When the gas-phase proton-transfer reaction Mo(CH3O)2Cl3 + CH3OH → Mo(CH3O)3Cl2 + HCl is calculated with ωB97X-D3(BJ), the entropy of reaction at 298 K and 1 bar is -21.4 J/(mol K) and the ΣZPE(products) − ΣZPE(reactants) is -9.9 kJ/mol. We ran r²SCAN on r²SCAN+rVV10 geometries on a surface Hf atom (bonded to 6 O, and to O of the adsorbate; 1.0 Å below the adsorbate-free surface's top heavy atom) beside reacted Si(OEt)4 (split into C6H15O3Si (on Hf and O) and C2H5O (on Hf)) on clean m-HfO2(001) (0.95 nm⁻² coverage) (remark: the surface is metastable, as it has a lower form; other products may be lower) and found that its net Bader charge of the hafnium atom in the ground state is 2.62 e and its Bader charge of Hf with the core hole (hole charge included) is 2.76 e. We ran r²SCAN+rVV10 on Sr-Zr co-doped h-BN-like AlN (12.5% Sr, 12.5% Zr of cation sites), constrained to be planar (no applied stress, one SQS realization with cell contents Al36Sr6Zr6N48) and found that its effective number of nearest neighbors of N is 4.0 and its mean bond length around N is 1.993 Å. When the Al_La-Y_La complex in hexagonal La2O3 [No. 164] (charge -1, spin 1/2, about Cs symmetry, nucleus: Y with 7 O at 2.20 to 2.99 Å and 1 Al at 3.19 Å, part of the defect and with the most spin) is calculated with HSE06 (remark: the isotropic part lacks core polarization), the isotropic hyperfine constant a of yttrium-89 is -8.24 MHz and the A_dip(⁸⁹Y) (A∥ = A_iso + 2A_dip) is -1.13 MHz. We ran r²SCAN on HSE06 geometries on a Ru_Ti center in rutile (O2Ti) (charge +1, spin 3/2, about D2h symmetry, nucleus: O with 3 Ti at 1.94 to 1.99 Å, 4.57 Å from the atom with the most spin, mean of 8 alike) and found that its Voronoi spin population of the atom is 0.004 electrons. We ran r²SCAN+rVV10//rev-vdW-DF2 on bond scission in HCOOH* to give HCO* and OH* on Ru(10-15) with a pre-existing CO adlayer of density 8.9 nm⁻² (supercell area of 1.35 nm²) (remark: the same calculation in rev-vdW-DF2 missed its lab check on clean surfaces' barriers; the barrier may be too high, as the path starts above the reactants' lowest state; the layer rearranges into a higher form than its reference, and a lower one may exist; the search may have missed a lower arrangement of the layer; any barrier to entering the layer is left out) and found that its transition-state energy relative to the gas-phase reactant is -0.20 eV. We ran r²SCAN on HSE06 geometries on the Ag_Zn-v_Zn complex in OZn (charge +1, spin 1, about C1 symmetry, nucleus: O with 3 Zn at 2.02 to 2.03 Å, 3.65 Å from the atom with the most spin) (remark: the ground state is unsure; in a test radical the isotropic part was over 25% off the all-electron value) and found that its ¹⁷O isotropic hyperfine coupling constant is -31.4 MHz and its anisotropic ¹⁷O hyperfine coupling constant b (A∥ = a + 2b) is -37.7 MHz. We ran RPBE//r²SCAN+rVV10 on the reaction C2H5* + H* → C2H6(g) (recombinative desorption) at two bonded surface atoms (Ga-C2H5 and As-H) on otherwise clean GaAs(111)A-2x2 (1.66 nm² supercell) (remark: not checked against measurements) and found that its reaction energy to the separated products is -1.02 eV, its reaction energy, final state = products on the surface before desorption is -0.87 eV and its energy of desorption of the gaseous product is -0.14 eV. When Zr single atom + V_Se(top) in free-standing 1T-HfSe2 monolayer is calculated with rev-vdW-DF2 on r²SCAN+rVV10 geometries (remark: not checked against measurements; may not be converged; a trap on the path costs more to leave; from below, a trap on the path costs more to leave; assumes that the spin changes freely), the penetration barrier from above, relative to the landing site is 1.46 eV and the energy barrier for penetration through the sheet from below, measured from the landing site is 1.65 eV. We ran PBE0-D3(BJ)//ωB97X-D3(BJ) on an intermediate in the formation of RhCl2F4 and HF from RhClF5 and HCl by vapor-phase protonolysis (quartet, whose only reacting bonds are the old Rh-F and the new H-F, off the path) (remark: not checked against measurements) and found that its enthalpy relative to the separated reactants at 298 K is -96.5 kJ/mol. We ran ωB97X-D3(BJ) on gas-phase ligand exchange between ScBr3 and SiCl4 to form ScBr2Cl and SiBrCl3 and found that its d(Sc–Cl) of the new bond in the first product is 2.26 Å, its Mayer bond order of the first product's new scandium–chlorine bond is 1.11, its net atomic charge of Sc in the first product by Hirshfeld partitioning is 0.63 e, its new Si–Br bond length in the second product is 2.18 Å, its Si–Br Mayer bond order in the second product (new bond) is 1.25 and its Hirshfeld partial charge q(Si) in the second product is 0.32 e. When the Zn_Ga-Zn_Ga complex in GaP (spin-1/2 center with charge -1 and roughly C_2v symmetry) is calculated with PBEsol on HSE06 geometries (remark: probably depends on the cell's size), the summed spin population Σρ(Ga) is 0.11 electrons, the summed spin population Σρ(P) is 0.83 electrons and the summed spin population Σρ(Zn) is 0.06 electrons. We ran rev-vdW-DF2 on r²SCAN+rVV10 geometries on the reaction Ge-S + NH3 → Ge-NH2 + H-S of one molecule with one Ge-S bond in non-crystalline GeS2 (one representative site, d(Ge–S) = 2.23 Å, ∠Ge–S–Ge = 109°, attacked Ge bound to 4 S, leaving S to 2 Ge) (remark: barely checked against measurements; a learned potential made the glass; probably about 0.2 eV too low, to judge by coupled cluster on molecules; a higher saddle may lie on the way) and found that its relative TS energy ΔETS (w.r.t. the gas-phase reactant and guest-free glass) is 0.93 eV and its barrier to reaction from the molecule's energetically most favourable state beside the bond is 0.81 eV. We ran r²SCAN on HSE06 geometries on S on O's site next to interstitial Cu in α-quartz SiO2 [P3221] (charge 0, spin 1/2, about C1 symmetry, nucleus: O with 2 Si at 1.62 Å, 3.21 Å from the atom with the most spin) (remark: this charge is never the stable one) and found that its eQV_zz/h at the ¹⁷O nucleus is -4.90 MHz and its Voronoi spin population of the atom is 0.013 electrons. We ran rev-vdW-DF2//r²SCAN+rVV10 on the etch step *SbH + HBr(g) → Br (on 1 Ga) + *SbH-H (HBr splitting its H-Br bond; once the site has reacted with 1 HBr) on bare GaSb(110) (1.58 nm² cell) (remark: not checked against measurements; a barrierless path may exist) and found that its reaction barrier measured from the adsorbed initial state is 0.60 eV, its energy of the transition state with respect to the infinitely separated reactants is -0.10 eV and its reverse activation energy is 0.50 eV. When CH3CH2CH2* → CH3CH2CH* + H* on the Si-terminated Mo5Si3(110) surface is calculated with RPBE//rev-vdW-DF2 (remark: not checked against measurements), the ΔE_rxn (species adsorbed separately) is -0.22 eV.